Calculated properties

Task: estimate the r2SCAN result for the (010) YSc2PtGa3Ge2 surface (space group Amm2) (slab thickness = 17.8 Å).
Answer: density of states within about 0.2 eV of the Fermi energy 0.322 states/eV per atom

Task: estimate the r2SCAN result for Cd2Zn4S2TeSe3 (space group C2).
Answer: enthalpy of formation -0.62 eV/atom

Q: What does r2SCAN give for a Bi dopant on a Sc site in YScO2 (space group R-3m) (substituted fraction x = 1/7) (remark: doubtful: the moment doesn't fit the electron count, so bands are partly filled on this k-mesh)?
A: The computed energy gap between occupied and unoccupied states is 0.000 eV.

Task: estimate the r2SCAN+rVV10 result for the (001) Ti5O2 surface (space group C2/c) (slab thickness = 10.7 Å) (remark: doubtful: it includes the strain energy of another functional's geometry).
Answer: E_surf 2.46 J m-2

Q: What does r2SCAN+SOC give for the (10-10) YAuIn surface (space group P-62m) (slab thickness = 13.2 Å)?
A: The computed band gap is 0.00 eV.

Q: What does HSE06 give for the (110) CoPtCu surface (space group P4mm) (slab thickness = 7.6 Å)?
A: The total magnetic moment per atom is 0.74 μB/atom.

Q: What does HSE06 give for AuGaSe2 (space group I-42m)?
A: The computed band gap is 2.09 eV.

Task: estimate the r2SCAN result for a Zr dopant on a vanadium site in V2SiO5 (space group I41/amd) (substituted fraction x = 1/8).
Answer: energy of substitution -2.25 eV

Task: estimate the r2SCAN result for a (001)-oriented film of Sc2TaNbGe2 (t ≈ 15 Å, outermost Sc atoms replaced with Ti).
Answer: total magnetic moment per atom 0.34 μB/atom

Task: estimate the LDA result for RbKGe2H6 (space group Pm).
Answer: enthalpy of formation -0.22 eV/atom

Task: estimate the r2SCAN result for Y5CuTe4 (space group I4/m).
Answer: atomic volume 28.5 A^3/atom

Q: What does OFR2 give for a Ge dopant on an As site in Cu3AsSSe3 (space group Cm) (substituted fraction x = 1/4) (remark: doubtful: it includes the strain energy of another functional's geometry)?
A: The energy of substitution is -1.02 eV.

Task: estimate the PBEsol result for a Hf dopant on an Au site (next to 10 Au and 2 Sn) in ζ′-Au5Sn (substituted fraction x = 1/20) (remark: doubtful).
Answer: energy of substitution -1.28 eV

Task: estimate the PBEsol result for an O dopant on a F site (3-fold site) in orthorhombic perovskite potassium manganese trifluoride (space group Pnma) (x_O = 4.17%) (remark: not the ground state).
Answer: total spin magnetic moment of the cell 39 Bohr magnetons and highest spin moment of any atom 4.298 Bohr magnetons

Task: estimate the r2SCAN+SOC result for a Sc dopant on an In site in B2 PdIn (substituted fraction x = 1/16).
Answer: energy of substitution -1.26 eV

Task: estimate the r2SCAN result for Sr3Cu2Fe2As4 (space group P-3m1).
Answer: density of states within about 0.4 eV of the Fermi energy 0.365 states/eV per atom, DOS spin polarization near E_F -23.53 % and highest spin moment of any atom 3.259 Bohr magnetons